Calculated properties

compound, symmetry, functional, result
Ba4IrAuBr2, P2/m, r2SCAN+rVV10, Br 4p orbital occupancy per atom 5.8; E_F-referenced center of mass of the occupied Br 4p partial DOS -5.32 eV
LaIn3, Pm-3m, DFT-r2SCAN, La 5d orbital occupancy per atom 2.5; E_F-referenced center of mass of the occupied La 5d partial DOS -2.02 eV; La 4f orbital occupancy per atom 0.1; E_F-referenced center of mass of the occupied La 4f partial DOS -1.12 eV; In 5s orbital occupancy per atom 1.2; E_F-referenced center of mass of the occupied In 5s partial DOS -5.08 eV
monoclinic C5H9N2O4P, "P2_1, No. 4", r2SCAN+rVV10, O 2p orbital occupancy per atom 5.0; normalized first moment of the occupied O 2p projected density of states about the VBM -3.52 eV; N 2p orbital occupancy per atom 3.9; normalized first moment of the occupied N 2p projected density of states about the VBM -6.00 eV
trigonal Br2V, "P-3m1, No. 164", r2SCAN+U+rVV10, V 3d orbital occupancy per atom 3.7; normalized first moment of the occupied V 3d projected density of states about the VBM -0.88 eV; Br 4p orbital occupancy per atom 5.4; normalized first moment of the occupied Br 4p projected density of states about the VBM -3.30 eV
cubic Al2CrFe, "Fm-3m, No. 225", DFT-r2SCAN, Cr 3d orbital occupancy per atom 5.2; E_F-referenced center of mass of the occupied Cr 3d partial DOS -2.21 eV; Fe 3d orbital occupancy per atom 7.1; E_F-referenced center of mass of the occupied Fe 3d partial DOS -1.33 eV; Al 3p orbital occupancy per atom 2.3; E_F-referenced center of mass of the occupied Al 3p partial DOS -3.62 eV
cubic NbTaTiZr, "F-43m, No. 216", DFT-r2SCAN, Zr 4d orbital occupancy per atom 3.2; E_F-referenced center of mass of the occupied Zr 4d partial DOS -1.59 eV; Ti 3d orbital occupancy per atom 2.8; E_F-referenced center of mass of the occupied Ti 3d partial DOS -1.25 eV; Ta 5d orbital occupancy per atom 4.0; E_F-referenced center of mass of the occupied Ta 5d partial DOS -1.51 eV
monoclinic BeLaN3Th, "P2_1/m, No. 11", DFT-r2SCAN, La 5d orbital occupancy per atom 1.4; normalized first moment of the occupied La 5d projected density of states about the VBM -2.28 eV; La 4f orbital occupancy per atom 0.2; normalized first moment of the occupied La 4f projected density of states about the VBM -1.42 eV; Th 6d orbital occupancy per atom 1.7; normalized first moment of the occupied Th 6d projected density of states about the VBM -2.40 eV
rhombohedral Au4BiCa3, "R-3m, No. 166", DFT-r2SCAN, Au 5d orbital occupancy per atom 9.8; E_F-referenced center of mass of the occupied Au 5d partial DOS -4.38 eV; Bi 6s orbital occupancy per atom 1.9; E_F-referenced center of mass of the occupied Bi 6s partial DOS -10.93 eV; Bi 6p orbital occupancy per atom 4.0; E_F-referenced center of mass of the occupied Bi 6p partial DOS -2.60 eV
MgAg6In, P4/mmm, DFT-r2SCAN, Ag 4d orbital occupancy per atom 9.9; E_F-referenced center of mass of the occupied Ag 4d partial DOS -5.11 eV; In 5s orbital occupancy per atom 1.4; E_F-referenced center of mass of the occupied In 5s partial DOS -6.00 eV; In 5p orbital occupancy per atom 2.8; E_F-referenced center of mass of the occupied In 5p partial DOS -3.22 eV
monoclinic C8H10Cl2N6Zn, "C2/c, No. 15", r2SCAN+rVV10, H 1s orbital occupancy per atom 0.6; normalized first moment of the occupied H 1s projected density of states about the VBM -6.87 eV; Cl 3p orbital occupancy per atom 5.7; normalized first moment of the occupied Cl 3p projected density of states about the VBM -2.14 eV
rhombohedral LiO3Os, "R-3c, No. 167", DFT-r2SCAN, Os 5d orbital occupancy per atom 5.3; normalized first moment of the occupied Os 5d projected density of states about the VBM -4.57 eV; O 2p orbital occupancy per atom 5.0; normalized first moment of the occupied O 2p projected density of states about the VBM -4.48 eV
Sn4GeS5, I4, DFT-r2SCAN, S 3p orbital occupancy per atom 4.6; normalized first moment of the occupied S 3p projected density of states about the VBM -3.69 eV
hexagonal Ga3PtTa2, "P6_3/mmc, No. 194", DFT-r2SCAN, Ga 4p orbital occupancy per atom 2.4; E_F-referenced center of mass of the occupied Ga 4p partial DOS -4.74 eV
tetragonal CoIrP2Sr, "I-4m2, No. 119", DFT-r2SCAN, Co 3d orbital occupancy per atom 7.9; E_F-referenced center of mass of the occupied Co 3d partial DOS -2.31 eV; Ir 5d orbital occupancy per atom 7.8; E_F-referenced center of mass of the occupied Ir 5d partial DOS -4.45 eV; P 3p orbital occupancy per atom 3.9; E_F-referenced center of mass of the occupied P 3p partial DOS -4.87 eV
rhombohedral Cl6CsInTl2, "R-3, No. 148", r2SCAN+rVV10, Cs 5p orbital occupancy per atom 6.0; normalized first moment of the occupied Cs 5p projected density of states about the VBM -6.42 eV; Tl 6s orbital occupancy per atom 1.9; normalized first moment of the occupied Tl 6s projected density of states about the VBM -2.84 eV; Tl 6p orbital occupancy per atom 0.7; In 5s orbital occupancy per atom 0.8
Ba8Sr3CaW4O24, P-1, DFT-r2SCAN, Ba 5p orbital occupancy per atom 5.9; normalized first moment of the occupied Ba 5p projected density of states about the VBM -10.71 eV; W 5d orbital occupancy per atom 3.0; normalized first moment of the occupied W 5d projected density of states about the VBM -3.72 eV; O 2p orbital occupancy per atom 5.1; normalized first moment of the occupied O 2p projected density of states about the VBM -1.70 eV
Pb5Ge3O11, P-6, DFT-r2SCAN, Pb 6s orbital occupancy per atom 1.8; normalized first moment of the occupied Pb 6s projected density of states about the VBM -5.90 eV; Pb 6p orbital occupancy per atom 1.0; normalized first moment of the occupied Pb 6p projected density of states about the VBM -3.29 eV; Ge 4s orbital occupancy per atom 0.6; normalized first moment of the occupied Ge 4s projected density of states about the VBM -7.65 eV
triclinic C16H8Cl3Cu2N4S4Se4, "P-1, No. 2", r2SCAN+rVV10, Cl 3p orbital occupancy per atom 5.7; E_F-referenced center of mass of the occupied Cl 3p partial DOS -3.49 eV
orthorhombic AgPu2RbS4, "Cmcm, No. 63", r2SCAN+rVV10, Rb 4p orbital occupancy per atom 6.0; normalized first moment of the occupied Rb 4p projected density of states about the VBM -11.41 eV; Ag 4d orbital occupancy per atom 9.7; normalized first moment of the occupied Ag 4d projected density of states about the VBM -4.91 eV; Pu 6d orbital occupancy per atom 2.0; Pu 5f orbital occupancy per atom 5.3
monoclinic GdGe2KO6, "C2/c, No. 15", DFT-r2SCAN, K 3p orbital occupancy per atom 6.0; normalized first moment of the occupied K 3p projected density of states about the VBM -10.95 eV; Gd 5d orbital occupancy per atom 1.2; normalized first moment of the occupied Gd 5d projected density of states about the VBM -2.35 eV; Gd 4f orbital occupancy per atom 7.1; normalized first moment of the occupied Gd 4f projected density of states about the VBM -1.73 eV
cubic FeIrVZn, "F-43m, No. 216", DFT-r2SCAN, V 3d orbital occupancy per atom 4.0; E_F-referenced center of mass of the occupied V 3d partial DOS -2.34 eV; Fe 3d orbital occupancy per atom 6.8; E_F-referenced center of mass of the occupied Fe 3d partial DOS -2.52 eV; Ir 5d orbital occupancy per atom 8.1; E_F-referenced center of mass of the occupied Ir 5d partial DOS -3.50 eV
monoclinic Cu2GaSeTe2, "Cc, No. 9", r2SCAN+rVV10, Cu 3d orbital occupancy per atom 9.7; E_F-referenced center of mass of the occupied Cu 3d partial DOS -2.51 eV; Ga 4s orbital occupancy per atom 1.1; E_F-referenced center of mass of the occupied Ga 4s partial DOS -7.25 eV; Ga 4p orbital occupancy per atom 1.8; Te 5s orbital occupancy per atom 1.8
tetragonal GeNNiSr, "P4/nmm, No. 129", DFT-r2SCAN, N 2p orbital occupancy per atom 4.5; E_F-referenced center of mass of the occupied N 2p partial DOS -2.61 eV
CoInF5, C2/c, r2SCAN+U, Co 3d orbital occupancy per atom 7.1; normalized first moment of the occupied Co 3d projected density of states about the VBM -2.11 eV; In 5s orbital occupancy per atom 0.4; normalized first moment of the occupied In 5s projected density of states about the VBM -6.61 eV; In 5p orbital occupancy per atom 0.5; normalized first moment of the occupied In 5p projected density of states about the VBM -4.86 eV
trigonal NiPtSn2, "P-3m1, No. 164", DFT-r2SCAN, Ni 3d orbital occupancy per atom 8.9; E_F-referenced center of mass of the occupied Ni 3d partial DOS -1.97 eV; Pt 5d orbital occupancy per atom 9.0; E_F-referenced center of mass of the occupied Pt 5d partial DOS -3.81 eV; Sn 5s orbital occupancy per atom 1.5; E_F-referenced center of mass of the occupied Sn 5s partial DOS -7.59 eV
rhombohedral Br6LiNa2Pu, "R3, No. 146", r2SCAN+U, Pu 6d orbital occupancy per atom 1.9; Pu 5f orbital occupancy per atom 5.2; normalized first moment of the occupied Pu 5f projected density of states about the VBM -0.56 eV; Br 4p orbital occupancy per atom 5.5; normalized first moment of the occupied Br 4p projected density of states about the VBM -1.96 eV
trigonal C2Ge2Sc3Zr, "P3m1, No. 156", DFT-r2SCAN, C 2p orbital occupancy per atom 3.4; E_F-referenced center of mass of the occupied C 2p partial DOS -2.25 eV
monoclinic C4H4N4O2, "P2_1/c, No. 14", r2SCAN+rVV10, N 2p orbital occupancy per atom 3.3; normalized first moment of the occupied N 2p projected density of states about the VBM -4.69 eV
monoclinic LaN6Pa3, "P2_1/m, No. 11", DFT-r2SCAN, Pa 5f orbital occupancy per atom 1.6; normalized first moment of the occupied Pa 5f projected density of states about the VBM -1.45 eV; N 2p orbital occupancy per atom 3.8; normalized first moment of the occupied N 2p projected density of states about the VBM -1.93 eV
Hf6CoP2, P-62m, DFT-r2SCAN, Hf 5d orbital occupancy per atom 3.1; E_F-referenced center of mass of the occupied Hf 5d partial DOS -2.13 eV; Co 3d orbital occupancy per atom 7.9; E_F-referenced center of mass of the occupied Co 3d partial DOS -2.17 eV; P 3p orbital occupancy per atom 3.7; E_F-referenced center of mass of the occupied P 3p partial DOS -4.16 eV
orthorhombic B3Ba3ClO9Pb2, "C222_1, No. 20", DFT-r2SCAN, B 2p orbital occupancy per atom 1.1; normalized first moment of the occupied B 2p projected density of states about the VBM -4.44 eV; O 2p orbital occupancy per atom 5.1; normalized first moment of the occupied O 2p projected density of states about the VBM -2.89 eV; Cl 3p orbital occupancy per atom 5.6; normalized first moment of the occupied Cl 3p projected density of states about the VBM -2.45 eV
orthorhombic InLa4NSb, "Cmcm, No. 63", r2SCAN+rVV10, La 5d orbital occupancy per atom 1.9; E_F-referenced center of mass of the occupied La 5d partial DOS -2.05 eV; La 4f orbital occupancy per atom 0.2; E_F-referenced center of mass of the occupied La 4f partial DOS -1.92 eV; In 5s orbital occupancy per atom 1.2; E_F-referenced center of mass of the occupied In 5s partial DOS -5.29 eV